Simulation summary

neutral Mn atom interacting with a neutral Au atom in vacuum, b = 0 trajectory on the lowest electronic state found, as a function of relative translational energy by scalar-relativistic CCSD(T) (remark: not checked against measurements) => closest-approach distance at 1 eV 1.923 Å, closest-approach distance at 3 eV 1.822 Å, closest-approach distance at 10 eV 1.629 Å, closest-approach distance at 30 eV 1.391 Å, closest-approach distance at 100 eV 1.103 Å
neutral Fe atom interacting with a neutral As atom in vacuum, b = 0 trajectory on the lowest electronic state found, as a function of relative translational energy by scalar-relativistic MP2 (remark: not checked against measurements) => closest-approach distance at 1 eV 1.809 Å, closest-approach distance at 3 eV 1.671 Å, closest-approach distance at 10 eV 1.478 Å, closest-approach distance at 30 eV 1.248 Å, closest-approach distance at 300 eV 0.782 Å, closest-approach distance at 1000 eV 0.550 Å
an isolated pair of neutral Cl and Se atoms, lowest electronic state found, head-on collision, by centre-of-mass energy by scalar-relativistic Hartree-Fock (remark: not checked against measurements) => closest-approach distance at 1000 eV 0.522 Å, closest-approach distance at 3000 eV 0.3465 Å
neutral Mg atom interacting with a neutral Re atom in vacuum, b = 0 trajectory on the lowest electronic state found, as a function of relative translational energy by scalar-relativistic CCSD(T) (remark: not checked against measurements; lacks spin-orbit coupling, which matters here; less sure, as one determinant describes the pair poorly) => closest-approach distance at 1 eV 2.351 Å
neutral P atom interacting with a neutral Cd atom in vacuum, b = 0 trajectory on the lowest electronic state found, as a function of relative translational energy by scalar-relativistic r2SCAN (remark: not checked against measurements) => closest-approach distance at 1000 eV 0.551 Å, closest-approach distance at 3000 eV 0.3748 Å
neutral F atom interacting with a neutral Ru atom in vacuum, b = 0 trajectory on the lowest electronic state found, as a function of relative translational energy by scalar-relativistic PBE0 (remark: not checked against measurements) => closest-approach distance at 1000 eV 0.4611 Å, closest-approach distance at 3000 eV 0.3014 Å
an isolated pair of neutral I and Tl atoms, lowest electronic state found, head-on collision, by centre-of-mass energy by scalar-relativistic LDA (remark: not checked against measurements; lacks spin-orbit coupling, which matters here) => closest-approach distance at 1 eV 2.054 Å, closest-approach distance at 3 eV 1.977 Å, closest-approach distance at 10 eV 1.808 Å, closest-approach distance at 30 eV 1.580 Å, closest-approach distance at 100 eV 1.296 Å
neutral Cl atom interacting with a neutral Sb atom in vacuum, b = 0 trajectory on the lowest electronic state found, as a function of relative translational energy by scalar-relativistic MP2 (remark: not checked against measurements) => closest-approach distance at 1 eV 1.833 Å, closest-approach distance at 3 eV 1.757 Å, closest-approach distance at 10 eV 1.602 Å, closest-approach distance at 30 eV 1.389 Å, closest-approach distance at 100 eV 1.097 Å, closest-approach distance at 300 eV 0.828 Å
neutral B atom interacting with a neutral Xe atom in vacuum, b = 0 trajectory on the lowest electronic state found, as a function of relative translational energy by scalar-relativistic LDA (remark: not checked against measurements) => closest-approach distance at 1000 eV 0.413 Å, closest-approach distance at 3000 eV 0.2588 Å
an isolated pair of neutral Ar and K atoms, lowest electronic state found, head-on collision, by centre-of-mass energy by scalar-relativistic r2SCAN (remark: not checked against measurements) => closest-approach distance at 1000 eV 0.462 Å, closest-approach distance at 3000 eV 0.2987 Å
an isolated pair of neutral As and Mo atoms, lowest electronic state found, head-on collision, by centre-of-mass energy by scalar-relativistic CCSD(T) (remark: not checked against measurements) => closest-approach distance at 1 eV 1.810 Å, closest-approach distance at 3 eV 1.733 Å, closest-approach distance at 10 eV 1.583 Å, closest-approach distance at 30 eV 1.381 Å, closest-approach distance at 300 eV 0.859 Å, closest-approach distance at 1000 eV 0.621 Å
neutral H atom interacting with a neutral Bi atom in vacuum, b = 0 trajectory on the lowest electronic state found, as a function of relative translational energy by scalar-relativistic CCSD(T) (remark: not checked against measurements; lacks spin-orbit coupling, which matters here) => closest-approach distance at 1 eV 1.279 Å, closest-approach distance at 3 eV 1.194 Å, closest-approach distance at 10 eV 1.026 Å, closest-approach distance at 30 eV 0.815 Å, closest-approach distance at 100 eV 0.574 Å
an isolated pair of neutral Y atoms, lowest electronic state found, head-on collision, by centre-of-mass energy by scalar-relativistic LDA (remark: not checked against measurements) => closest-approach distance at 1000 eV 0.643 Å, closest-approach distance at 3000 eV 0.4614 Å
neutral O atom interacting with a neutral Ge atom in vacuum, b = 0 trajectory on the lowest electronic state found, as a function of relative translational energy by scalar-relativistic r2SCAN (remark: not checked against measurements) => closest-approach distance at 1000 eV 0.3984 Å, closest-approach distance at 3000 eV 0.2548 Å
neutral Al atom interacting with a neutral Ba atom in vacuum, b = 0 trajectory on the lowest electronic state found, as a function of relative translational energy by scalar-relativistic CCSD(T) (remark: not checked against measurements) => closest-approach distance at 1000 eV 0.555 Å
neutral Sr atom interacting with a neutral Au atom in vacuum, b = 0 trajectory on the lowest electronic state found, as a function of relative translational energy by scalar-relativistic PBE0 (remark: not checked against measurements) => closest-approach distance at 1 eV 2.050 Å, closest-approach distance at 3 eV 1.936 Å, closest-approach distance at 10 eV 1.724 Å, closest-approach distance at 30 eV 1.480 Å, closest-approach distance at 100 eV 1.202 Å, closest-approach distance at 300 eV 0.961 Å
neutral Nb atom interacting with a neutral Ag atom in vacuum, b = 0 trajectory on the lowest electronic state found, as a function of relative translational energy by scalar-relativistic PBE0 (remark: not checked against measurements) => closest-approach distance at 1000 eV 0.689 Å, closest-approach distance at 3000 eV 0.4876 Å
neutral N atom interacting with a neutral Y atom in vacuum, b = 0 trajectory on the lowest electronic state found, as a function of relative translational energy by scalar-relativistic MP2 (remark: not checked against measurements) => closest-approach distance at 1000 eV 0.4136 Å, closest-approach distance at 3000 eV 0.266 Å
neutral Na atom interacting with a neutral Tl atom in vacuum, b = 0 trajectory on the lowest electronic state found, as a function of relative translational energy by scalar-relativistic ωB97M-V (remark: not checked against measurements) => closest-approach distance at 300 eV 0.785 Å, closest-approach distance at 1000 eV 0.551 Å, closest-approach distance at 3000 eV 0.3787 Å
neutral Ta atom interacting with a neutral Re atom in vacuum, b = 0 trajectory on the lowest electronic state found, as a function of relative translational energy by scalar-relativistic ωB97M-V (remark: not checked against measurements; lacks spin-orbit coupling, which matters here) => closest-approach distance at 1 eV 1.733 Å, closest-approach distance at 3 eV 1.675 Å, closest-approach distance at 10 eV 1.558 Å, closest-approach distance at 30 eV 1.399 Å, closest-approach distance at 100 eV 1.186 Å
neutral Sb atom interacting with a neutral Hg atom in vacuum, b = 0 trajectory on the lowest electronic state found, as a function of relative translational energy by scalar-relativistic ωB97M-V (remark: not checked against measurements) => closest-approach distance at 1000 eV 0.772 Å, closest-approach distance at 3000 eV 0.568 Å
neutral Ge atom interacting with a neutral Hg atom in vacuum, b = 0 trajectory on the lowest electronic state found, as a function of relative translational energy by scalar-relativistic r2SCAN (remark: not checked against measurements) => closest-approach distance at 1 eV 2.027 Å, closest-approach distance at 3 eV 1.883 Å, closest-approach distance at 10 eV 1.662 Å, closest-approach distance at 30 eV 1.428 Å, closest-approach distance at 100 eV 1.163 Å, closest-approach distance at 300 eV 0.927 Å
neutral Na atom interacting with a neutral Ta atom in vacuum, b = 0 trajectory on the lowest electronic state found, as a function of relative translational energy by scalar-relativistic r2SCAN (remark: not checked against measurements; lacks spin-orbit coupling, which matters here) => closest-approach distance at 1 eV 2.132 Å, closest-approach distance at 3 eV 1.885 Å, closest-approach distance at 10 eV 1.548 Å, closest-approach distance at 30 eV 1.275 Å, closest-approach distance at 100 eV 0.981 Å
neutral Cr atom interacting with a neutral La atom in vacuum, b = 0 trajectory on the lowest electronic state found, as a function of relative translational energy by scalar-relativistic Hartree-Fock (remark: not checked against measurements) => closest-approach distance at 3 eV 2.111 Å, closest-approach distance at 10 eV 1.721 Å, closest-approach distance at 30 eV 1.407 Å, closest-approach distance at 100 eV 1.104 Å, closest-approach distance at 300 eV 0.863 Å, closest-approach distance at 1000 eV 0.617 Å
an isolated pair of neutral Co and Mo atoms, lowest electronic state found, head-on collision, by centre-of-mass energy by scalar-relativistic PBE0 (remark: not checked against measurements) => closest-approach distance at 1000 eV 0.599 Å, closest-approach distance at 3000 eV 0.4199 Å
neutral Y atom interacting with a neutral Lu atom in vacuum, b = 0 trajectory on the lowest electronic state found, as a function of relative translational energy by scalar-relativistic CCSD(T) (remark: not checked against measurements) => closest-approach distance at 1000 eV 0.690 Å
neutral Na atom interacting with a neutral Xe atom in vacuum, b = 0 trajectory on the lowest electronic state found, as a function of relative translational energy by scalar-relativistic CCSD(T) (remark: not checked against measurements) => closest-approach distance at 1 eV 2.446 Å, closest-approach distance at 3 eV 2.098 Å, closest-approach distance at 10 eV 1.723 Å, closest-approach distance at 30 eV 1.367 Å, closest-approach distance at 100 eV 1.019 Å, closest-approach distance at 300 eV 0.773 Å
neutral F atom interacting with a neutral Zr atom in vacuum, b = 0 trajectory on the lowest electronic state found, as a function of relative translational energy by scalar-relativistic r2SCAN (remark: not checked against measurements; r2SCAN's free Zr atom has a configuration that isn't the lowest in CCSD(T)) => closest-approach distance at 1 eV 1.386 Å, closest-approach distance at 3 eV 1.345 Å, closest-approach distance at 10 eV 1.241 Å, closest-approach distance at 30 eV 1.076 Å, closest-approach distance at 100 eV 0.855 Å
neutral Ne atom interacting with a neutral Cs atom in vacuum, b = 0 trajectory on the lowest electronic state found, as a function of relative translational energy by scalar-relativistic MP2 (remark: not checked against measurements) => closest-approach distance at 1 eV 2.294 Å, closest-approach distance at 3 eV 1.987 Å, closest-approach distance at 10 eV 1.636 Å, closest-approach distance at 30 eV 1.300 Å, closest-approach distance at 100 eV 0.990 Å, closest-approach distance at 300 eV 0.755 Å
neutral C atom interacting with a neutral I atom in vacuum, b = 0 trajectory on the lowest electronic state found, as a function of relative translational energy by scalar-relativistic PBE0 (remark: not checked against measurements) => closest-approach distance at 1000 eV 0.4369 Å, closest-approach distance at 3000 eV 0.2761 Å
neutral Fe atom interacting with a neutral Br atom in vacuum, b = 0 trajectory on the lowest electronic state found, as a function of relative translational energy by scalar-relativistic Hartree-Fock (remark: not checked against measurements) => closest-approach distance at 1 eV 1.836 Å, closest-approach distance at 3 eV 1.746 Å, closest-approach distance at 10 eV 1.555 Å, closest-approach distance at 30 eV 1.306 Å, closest-approach distance at 100 eV 1.029 Å, closest-approach distance at 300 eV 0.798 Å
neutral Y atom interacting with a neutral Rh atom in vacuum, b = 0 trajectory on the lowest electronic state found, as a function of relative translational energy by scalar-relativistic MP2 (remark: not checked against measurements) => closest-approach distance at 100 eV 1.115 Å, closest-approach distance at 300 eV 0.904 Å, closest-approach distance at 3000 eV 0.4754 Å